Calculated properties

DFT (LDA) gives the Ag₂GaAl₄ (11-20) surface (R-3m, no. 166) (d_slab = 4.5 Å) a density of states within about 0.2 eV of the Fermi level of 0.354 states/eV per atom. DFT (LDA) predicts that a neutral aluminum antisite on the niobium site in TiNb₂Mo₄Al (R-3m, no. 166) (32 atoms per supercell) has a density of states within about 0.4 eV of the Fermi level of 0.957 states/eV per atom. hybrid DFT (HSE06) predicts that a film with its surfaces parallel to the (101) planes of Hf₃Ru₂Pd (film thickness ~12 Å, {310}-oriented with respect to the parent cubic axes, Os in place of the outermost Ru) has a work function of 3.63 eV. HISS predicts that La₂Zn₅Al₃ (P-4m2, no. 115) has a density of states within about 0.4 eV of the Fermi level of 0.345 states/eV per atom. OFR2 gives CoPtPdNi5 (P4/mmm) a density of states within about 0.4 eV of the Fermi level of 1.235 states/eV per atom, a spin polarisation near the Fermi level of -60.85 % and a largest spin moment on one atom of 1.975 μB. DFT (r2SCAN) predicts that Nb₅Pd₄As₄ (I4/m, no. 87) has an energy of formation of -0.58 eV/atom. rev-vdW-DF2 gives NaLaTl₂I₆ (R3, no. 146) an energy of formation of -1.40 eV/atom. DFT (PBEsol) predicts that a film with its surfaces parallel to the (010) planes of Sc₃Ta₂NbC₆ (film thickness ca. 14 Å, Miller–Bravais indices {11-20} in the hexagonal parent, Zr substitution at the outermost Sc positions) has a mean distance to the nearest neighbour of 2.175 Å, a height between the outermost atoms of 12.68 Å and a distance from a replaced site to the nearest atom of the rest of the film of 2.208 Å.